1. amorphous SiO₂ (4.1 OH/nm²), etch step (*O)3Si(OH) + HF(g) + H2O(g) → (*O)2SiF(OH) + *OH + H2O(g) (HF breaking the Si-O back bond, with H2O as the proton's relay), initial Si site coordination: 4 O at 1.60/1.63/1.64/1.64 Å, A_cell = 1.45 nm²: rev-vdW-DF2//r2SCAN+rVV10 (remark: not checked against measurements; a better way to the gas may need less; one patch of a glass that a learned potential made; one site of one small amorphous model; the surface is metastable, as it has a lower form) desorption energy of the gaseous product 0.70 eV